First-principles data

crystal; symmetry; functional; plasma frequency ωp [eV]; RMS Fermi velocity [×10⁵ m/s]; figure of merit ρ0λ [×10⁻¹⁶ Ω m²]; ħω_p,min [eV]; maximum plasma frequency [eV]; ρ0λ along the best axis [×10⁻¹⁶ Ω m²]
Mg6CaSi2; P4/mmm; r2SCAN; 4.80; 7.36; 16.7; 4.73; 4.95; 14.5
FeMo2W; Cmmm; r2SCAN; 5.88; 6.21; 9.63; 3.09; 7.07; 7.09